Computed values

When an In atom (neighbours O at 2.07, 2.08, 2.11, 2.12 and 2.22 Å; nearest metal Zn at 3.12 Å; 2.6 Å from the defect) at interstitial H (charge 0; as H on metal; nearest metals In at 2.3 Å, In at 2.5 Å, In at 2.6 Å, Ga at 2.7 Å and In at 2.8 Å) in a-InGaZnO$_4$ at a low density of 4.75 g/cm³ is calculated with LAK on r2SCAN geometries (remark: a learned potential made the glass; the structure isn't a minimum in HSE06; this form is never the stable one in HSE06), the atomic s spin population ρ$_s$ in the PAW sphere is -0.004 electrons, the p-projected spin density integrated over the atomic PAW sphere is -0.005 electrons and the l = 2 spin population in the atom's PAW augmentation sphere is 0.000 electrons.
We ran HSE06 on r2SCAN geometries on an H atom (neighbours Ga at 1.56 Å (which has 3 O), Ga at 1.95 Å (3 O); nearest O at 2.52 and 2.66 Å) at an O vacancy holding one H (charge 0; as H on metal; the missing O was bonded to 2 Ga and 1 Zn; nearest metals Ga at 1.7 Å, Zn at 1.9 Å, Ga at 1.9 Å, Ga at 2.9 Å and Zn at 3.5 Å) in amorphous oxide with a metal composition of In:Ga:Zn = 1:3:2 (remark: a learned potential made the glass; this form is never the stable one in HSE06) and found that its atomic s spin population ρ$_s$ in the PAW sphere is 0.026 electrons.